DFT results

At the r2SCAN level, tetragonal Sc5AgZn4 in P4/mmm, #123 shows a states at the Fermi level per eV per atom of its element (Sc 3d) of 1.12, a states at the Fermi level per eV per atom of its element (Ag 4d) of 0.058 and a states at the Fermi level per eV per atom of its element (Zn 3d) of 0.020.
According to r2SCAN+U, monoclinic Na2LaCeTi4O12 in C2, #5 has a site moments (Ce) of 0.90 μB.
According to r2SCAN, Ba4Cu3TiO9 in Pm-3n has a bulk modulus of 131 GPa.
According to r2SCAN, HfTiIn2 in P4/mmm has a shear modulus of 61.7 GPa, a Young's modulus of 154 GPa, a Poisson ratio of 0.25, a density of 9.33 g/cm³, a hydrostatic bulk modulus of 101 GPa and a universal anisotropy index of 0.41.
At the r2SCAN level, tetragonal ScGeTe in P4/nmm, #129 shows a volume of 22.3 Å³/atom.
According to HSE06, trigonal K2TeF6 in P31c, #159 has a computed band gap of 6.01 eV.
At the r2SCAN+U level, tetragonal Ti4BCl6 in P-42_1m, #113 shows a mean electron effective mass of 4.10 m_e.
At the r2SCAN+U level, monoclinic Mg2V3O8 in C2/m, #12 shows a mean Bader charge (Mg) of 1.78 e, a mean Bader charge (V) of 2.19 e and a mean Bader charge (O) of -1.27 e.